Calculated properties

- Zn2WO5 (space group P-1): r2SCAN+rVV10 average volume per atom 11.9 A^3/atom
- SrCrTiO6 (space group P-1): DFT (r2SCAN) computed direct gap E_g^dir 2.62 eV
- LiCoNi2 (space group Fm-3m): DFT (r2SCAN) magnetization M 0.78 μB/atom
- ErMo3 (space group P4/nmm): DFT (r2SCAN) (remark: 4f moments left out) magnetization M 0.00 μB/atom
- Ca2AlF7 (space group Pnma): hybrid DFT (HSE06) computed energy band gap 9.60 eV
- Ga7C (space group P1): DFT (r2SCAN) enthalpy of formation 0.04 eV atom⁻¹
- ordered In0.6Ga0.4Sb (space group C2): r2SCAN+rVV10 ρ_calc 5.67 g/cc, ΔE vs. competing phases 5 meV per atom, cohesive energy 3.00 eV atom⁻¹
- Ni2O3 (space group R-3c): DFT (r2SCAN) ρ_calc 6.17 g/cc, cohesive energy 4.63 eV atom⁻¹, N(E_F) 0.32 per eV per atom [measured: Ni2O3 (phase not stated): density = 4.8 g/cm³]
- NaMgSb (space group F-43m): DFT (r2SCAN) k²_max (thickness-shear mode) 11.5 %, maximum e31,f 0.60 C/m², maximum energy harvesting figure of merit e31,f²/ε 3.2 GPa
- Li2Cu2O3 (space group Cmcm): DFT (r2SCAN) ρ_calc 4.60 g/cc, ΔE vs. competing phases 163 meV per atom, cohesive energy 3.95 eV atom⁻¹, N(E_F) 0.63 per eV per atom
- KMgFe(PO4)2 (space group P21/c): r2SCAN+U bulk modulus 64 GPa
- Na9Li4Fe3Zr3Ti5O27 (space group P3): DFT (r2SCAN) magnetisation with non-collinear order allowed 0.00 T, E_FM − E_min (minimum over collinear and non-collinear orders) 430 meV per magnetic atom
- Fe2TiO5 (space group C2/c): r2SCAN+U computed energy band gap 2.49 eV [measured: Fe2TiO5 (pseudobrookite, Cmcm): band gap = 2.3 eV]
- BaCdSe2 (space group Pnma): r2SCAN+rVV10 average volume per atom 29.6 A^3/atom
- Pd3TiO5 (space group P2/m): hybrid DFT (HSE06) enthalpy of formation -1.40 eV atom⁻¹
- Au2Sn3S4 (space group R-3m), (10-14) slab: r2SCAN+rVV10 surface formation energy 0.18 J/m²
- CsFe2P4 (space group I4/mmm): DFT (r2SCAN) magnetization M 0.00 μB/atom
- Ru3O5(OH) (space group Pmn21): DFT (r2SCAN) enthalpy of formation -1.11 eV atom⁻¹
- NiPd4 (space group P-3m1): DFT (r2SCAN) enthalpy of formation 0.00 eV atom⁻¹
- Ge5OSe4 (space group P21/c): r2SCAN+rVV10 magnetization M 0.00 μB/atom
- LaCuAl3 (space group I4mm): DFT (r2SCAN) shear modulus G 58 GPa, E 141 GPa
- Sc2NbO5 (space group P1): DFT (r2SCAN) ρ_calc 4.66 g/cc, ΔE vs. competing phases 89 meV per atom, cohesive energy 6.98 eV atom⁻¹
- RhB (space group P63/mmc): DFT (r2SCAN) computed energy band gap 0.00 eV
- FeScSe3 (space group C2/m): r2SCAN+rVV10 (remark: the magnetic order is undecided) maximum local magnetic moment 3.77 Bohr magnetons, net magnetization 0.01 T, spin polarization ratio at the Fermi energy (absolute value) 25 %, energetic preference for ferromagnetism over the lowest-lying alternative ordering -139 meV per magnetic atom